Calculated properties

formula & symmetry & system & functional & remark & result \\
\hline
vacuum-separated HfO2 (001) slab containing 6 cation planes and constructed from the antipolar orthorhombic structure (space group Pbca) & - & orientation indexed to a 10.0 × 5.2 × 5.0 Å cell, clean slab, 1 substitutional Si at Hf sites in each 52 Å² lateral cell, dopants one cation layer below the surface & r2SCAN+rVV10 & this method missed its lab check; includes a lasting rearrangement of the host & ΔE_seg of Si from the film centre (favourable if < 0) -1.604 eV per Si \\
(111) face of silicon with all top-layer atoms singly terminated by OH & - & etch step (*Si)3Si(OH) + HF(g) + H2O(g) → (*Si)3SiF + H2O(g) + H2O(g) (HF replacing OH, with H2O as the proton's relay), cell area 1.15 nm² & r2SCAN+rVV10 & this method missed its lab check on barriers; a higher saddle may lie on the way & activation energy from the adsorbed state 0.89 eV; transition state energy E_TS referenced to the free reactants -0.90 eV; backward activation energy E_a,b (adsorbed products as reference) 0.63 eV; overall energy barrier (largest increase from any state to a subsequent one, including desorption) 1.49 eV \\
GaAs & F-43m & ordered alloy with Al on 1 of 8 Ga sites, charge-neutral Ga7AlAs8 cell with F-43m symmetry, sheared on the (111) plane in the [11-2] direction, remaining stresses relaxed to zero & r2SCAN meta-GGA & - & ΔV/V_0 at shear strain γ = 1.4% 0.0 %; ΔV/V_0 at shear strain γ = 3.5% 0.0 %; ΔV/V_0 at shear strain γ = 7% -0.1 %; ΔV/V_0 at shear strain γ = 10.5% -0.2 %; ΔV/V_0 at shear strain γ = 14% -0.4 %; ΔV/V_0 at shear strain γ = 17.5% -0.6 % \\
bare β-Ga2O3(010) & - & surface O atom (bonded to Mo of the adsorbate; 0.1 Å above the adsorbate-free surface's top heavy atom) beside intact adsorbed MoF6, coverage 0.73 per nm² & PBEsol ΔSCF on r2SCAN+rVV10 geometries & its lab check passed, but had no case like this; the surface is metastable, as it has a lower form; partly dissociated, with a bond stretched by over 18%; at best metastable, as a reacted form is lower; a bond of the surface opens; less sure, as electrons probably drifted into a level that the hole pulls down & O 1s BE (vs. E_vac of the adsorbate-free surface, one-point calibration to experiment) 537.10 eV; E_B(O 1s) − E_B(substrate O 1s) 0.68 eV \\
amorphous multicomponent oxide with In, Ga and Zn cations in a mole ratio of 3:1:2 & - & Zn atom (bonded to 4 O; 3.65 Å from the defect) at interstitial H (charge -1; as H on metal; nearest metals Zn at 1.6 Å, Zn at 1.8 Å, Zn at 3.0 Å, Zn at 3.6 Å and Ga at 3.7 Å) & r2SCAN meta-GGA & such values missed their lab check; a learned potential made the glass; usually not the lowest form at this charge; includes a lasting rearrangement of the glass & zinc-67 quadrupolar coupling C_Q 12.9 MHz; quadrupole asymmetry parameter η 0.68 \\
InAlP2 & P-4m2 & Ge at the In position & DD-RSH-CAM & a lower state may be missing; a charge may not be stable; a further charge may be stable; this method missed its lab check & lowest charge state that is stable -1 e \\
gas-phase ion-pair formation e⁻ + TeCl(SMe) → TeCl⁻ + SMe⁺ (rearranged) + e⁻ & - & - & ωB97M-V//ωB97X-D3(BJ) & not checked against measurements & thermochemical threshold at 0 K 7.71 eV \\
loss of the acetylacetonate ligand from Al(acac)(CH3)* giving Al(CH3)* + acac* on Pt(111) & - & acac: acetylacetonate & harmonic transition-state theory on RPBE//rev-vdW-DF2 & DFT didn't follow the whole path & base-10 logarithm of the forward reaction rate constant in s⁻¹ at 200 °C -4.2; base-10 logarithm of the forward reaction rate constant in s⁻¹ at 300 °C -1.1; base-10 logarithm of the forward reaction rate constant in s⁻¹ at 400 °C 1.1; log10 of the reverse rate constant in s⁻¹ at 300 °C, per site at unit coverages 12.1 \\
a free-standing (0001) film of 4 cation layers cut from hexagonal (P-3m1) La2O3 & - & indexed on a 3.9 × 3.9 × 6.1 Å cell, 2×2 cell, with 1 NH3 taken up on each face per 53 Å² cell & r2SCAN+rVV10 & not checked against measurements; sensitive to the arrangement of H; the k-mesh can miss a band edge & E_vac − E_VBM averaged over both surfaces 4.65 eV; χ (mean of both faces) 0.70 eV; calculated bandgap energy (counting any surface states) 3.95 eV \\
ligand-transfer intermediate in the gas-phase reaction CoCl2 + Zn(C2H5)2 → Co(C2H5)Cl + Zn(C2H5)Cl & - & quartet, with both the old and the new bonds & ωB97X-D3(BJ) & - & r(Zn–Cl) for the bond made in the reaction 2.42 angstrom; Mayer bond order of the new Zn–Cl bond made by the reaction 0.41 \\
P42/nmc tetragonal ZrO2:(Al,H), Al on 3.12% of cation sites, H on 1.56% of anion sites & - & no applied stress, one SQS realization with cell contents Zr31AlO63H & r2SCAN+rVV10 & - & mean Born dynamical charge of Al 3.24 e; mean Born dynamical charge of Zr 5.42 e; mean Born dynamical charge of O -2.70 e; mean Born dynamical charge of H -0.98 e \\
substitutional Ga on an Hf site near the amorphous HfO2/amorphous InGa3Zn2O8 interface & - & site in the amorphous HfO2 film, 0.5 Å off interface 1, CN = 6 (O) & HSE06 hybrid DFT & one site in one model; not converged with the cell's size; this method missed its lab check & E(0/-1) − E_V, with E_V of amorphous InGa3Zn2O8 1.22 eV; thermodynamic transition level (0/-1), energy below the conduction band minimum of amorphous InGa3Zn2O8 1.64 eV; E(0/-1) − E_V, with E_V of amorphous HfO2 0.66 eV; thermodynamic transition level (0/-1), energy below the conduction band minimum of amorphous HfO2 4.89 eV \\
bixbyite Sc2O3 & - & K interstitial migration, path: the lowest for long-range travel, charge +1 & DFT (PBEsol) & a rival form or path lies close; not checked against measurements & lowest eigenvalue of the saddle-point elastic dipole tensor relative to the orientation-averaged ground state (positive for lattice expansion) -0.8 eV; middle principal value of the elastic dipole difference between the transition state and the orientational average of the ground state, positive for expansion 6.7 eV; max. principal value of the migration dipole tensor, transition state minus orientational average of the ground state (> 0 for expansion) 12.4 eV \\
clean TiN(100) surface & - & surface Ti atom (bonded to 5 N, and to C of the adsorbate; 0.2 Å above the adsorbate-free surface's top heavy atom) beside the adsorbed product of the step InMe3 → InMe2* + Me*, θ = 0.86 nm⁻² & PBEsol ΔSCF on r2SCAN+rVV10 geometries & its lab check passed, but had no case like this; its calibration, in a metal, may not carry over; the product may have lower forms & BE(Ti 2p3/2) relative to the Fermi edge with single-line experimental calibration 455.03 eV \\
reaction Al(N(CH3)2)2(dmap)* → Al(N(CH3)2)(dmap)* + N(CH3)2* on Al/Cu-terminated η2-CuAl(001) (axes b < c < a) & - & dmap: 1-dimethylamino-2-propoxide & optB88-vdW//rev-vdW-DF2 & the same calculation in rev-vdW-DF2 missed its lab check & forward activation barrier from the adsorbed reactant 1.22 eV; E_a,app (from the gas-phase reactant) -2.22 eV \\
wet-etch step in which aqueous OH⁻ breaks the Zr-O bond of the ZrO2 cluster model Zr(OH)3-OZr(OH)3 & - & cluster-continuum, 1 added explicit waters, etchant at 1 M, hydrolysis path & ωB97M-V/SMD//B3LYP-D4 & this method missed its lab check; the metal has fewer neighbors than in many solids, so may react far more easily than its film; the metal may hold too few waters; with so few waters the barrier may be far off; ωB97M-V's barriers on metals are below measured ones; forms with a further bridge, which can be much lower, were left out & Gibbs free energy barrier at 25 °C (largest rise from the reactants or any preceding minimum) 56.5 kJ mol⁻¹; log10 k (Eyring, per bond, k in s⁻¹, 25 °C, 1 M etchant) 2.9 \\
β-Si3N4(0001) with 6.0 NH2 and 6.0 NH per nm² & - & band of the wag of NH2 bonded to Si (one mode per cell) at the reacting site before the step N-H* + N-Hf(NH2)3* → (N)2Hf(NH2)2* + NH3 (earlier: HfCl4 binds at N-H and loses Cl as HCl, then NH3 replaces the grafted group's Cl with NH2, releasing HCl (three times)), 1.5 nm² cell & r2SCAN+rVV10 & less sure, as it couples to atoms that were held & portion of the band attributable to the stated motion 61 % \\
reaction CoCp(CO)2* → Co(CO)2* + (Cp)* on Co/Si-terminated CoSi(100) precovered with 14.1 Si per nm² & - & supercell area of 1.56 nm² & optB88-vdW//rev-vdW-DF2 & the same calculation in rev-vdW-DF2 missed its lab check on clean surfaces' barriers; the barrier may be too high, as the path starts above the reactants' lowest state; the surface itself rearranges; DFT didn't follow the whole path & E_a,app (from the gas-phase reactant) -0.89 eV \\
GaN(0001) with 0.75 ML F (relative to top-layer Ga) & - & reaction GaBr* + F* + HBr(g) → GaBr2* + HF(g) at a top Ga atom (originally bonded to 3 N and 3 F), 1.40 nm² supercell & ωB97M-V//r2SCAN+rVV10 & not checked against measurements; a state may be metastable; the polar slab has an unscreened field & ΔE_rxn for the ligand-uptake step -0.59 eV \\
chlorinated α-Al2O3(0001), with 5.1 terminal Cl and 5.1 bridging OH per nm² & - & Zr atom (in C6H18N3Zr; bonded to 3 N, and to O and Cl of the surface) of the adsorbed product of the step O-H* + Zr(NMe2)4 → O-Zr(NMe2)3* + HNMe2, coverage 0.73 per nm² & r2SCAN ΔSCF on r2SCAN+rVV10 geometries & not checked against measurements; the product may have lower forms; less sure for a transition metal in a compound & core-level binding-energy shift of Zr 3d5/2 with respect to Zr bonded to 4 N in Zr(NMe2)4 vapor 3.36 eV; initial-state part of the Zr 3d5/2 shift (relative to Zr bonded to 4 N in gaseous Zr(NMe2)4) 4.16 eV; final-state (screening) part of the Zr 3d5/2 shift (relative to Zr bonded to 4 N in gaseous Zr(NMe2)4) -0.80 eV \\
In-Ga-O in the amorphous phase (In:Ga at. ratio 1:1) & - & O atom (bonded to 2 In and 1 Ga; 2.14 Å from the defect) at interstitial H (charge +1; as a hydroxyl; nearest metals Ga at 2.5 Å, In at 2.6 Å, Ga at 2.6 Å, Ga at 2.7 Å and In at 2.8 Å) & r2SCAN meta-GGA & such values missed their lab check; a learned potential made the glass; includes a lasting rearrangement of the glass & C_Q(¹⁷O) 5.24 MHz; quadrupole asymmetry parameter η 0.51 \\
atomic H adsorbed on Al-terminated Al3Ti(110) precovered with 3.6 CH3CH(CH3)O per nm² & - & 1.4 nm² cell & rev-vdW-DF2 & - & minimum adsorbate–surface H–Al distance 1.80 angstrom; minimum adsorbate–surface H–Ti distance 1.88 angstrom \\
bilayer of BiTeBr (Te-Bi-Br from the bottom) in AbC CaB stacking & - & site order: bottom to top, uppercase = anion & HSE06-D3(BJ) on r2SCAN+rVV10 geometries & not checked against measurements & Δφ (electrostatic potential in vacuum, above minus below) -1709.0 mV \\
neutral pyridine loss from gaseous Co(CO)2(NO)(py) upon electron attachment to give Co(CO)2(NO)⁻ & - & py: pyridine & ωB97M-V//ωB97X-D3(BJ) & not checked against measurements; spin-contaminated & thermochemical threshold at 0 K -0.49 eV \\